Calculated properties

the amorphous Er2Mg2O5/GaN interface was studied in r²SCAN with hybrid band edges (remark: a learned potential made the glass; 4f levels left out), where its valence band discontinuity (barrier for holes) equals 1.544 eV. Within r²SCAN with HSE06 band edges, Ge(001) with a VSn2 overlayer (remark: this method failed its lab check) is found to have an E_c − E_F at the interface of 0.69 eV and an E_F − E_v at the interface of -0.03 eV. C49-TiSi2(010)//Si0.5Ge0.5(001) interface, S on Ge/Si site (2D concentration of 1.62×10¹⁴ atoms per cm²) was studied in r2SCAN (remark: a nearly equal site gives another shift; a lone dopant may differ; an idealized interface; this method failed its lab check), where its Schottky barrier height for electrons equals 0.34 eV and its p-type Schottky barrier height equals 0.25 eV. Within r2SCAN, amorphous B0.7Hf0.3O1.65 on GaN (remark: a learned potential made the glass) is found to have a ρ (insulator) of 4.032 g/cm³ and an optical dielectric constant of the insulator of 2.615. Within r²SCAN+rVV10, cubic AlP(110) deposited on tetragonal AgAlS2(110), fit 2 is found to have an interfacial work of separation of 0.86 J m⁻², a closest atomic contact across the interface of 2.28 Å and a dipole-induced energy shift at the interface of -0.40 eV. Within r²SCAN+rVV10, ferroelectric orthorhombic HfO2(100) deposited on bcc Ta(100) (remark: this method missed its lab check) is found to have a high-frequency relative permittivity ε_∞ of the film normal to the interface of 4.63. Within r²SCAN+rVV10, the PbI2/MoxW1−xTe2 (x = 0.5) vdW heterojunction is found to have a binding energy E_b of 11.62 meV/Å², an interface spacing of 3.86 Å and an interface dipole (ID) of -0.027 eV. the MgS–InxAl1−xP (x = 0.75) heterointerface grown on Ge(110) was studied in HSE06 with spin–orbit coupling, where its E_v(first layer) - E_v(second layer) equals -2.174 eV, its computed band gap E_g of the first layer equals 4.534 eV and its computed band gap E_g of the second layer equals 1.922 eV.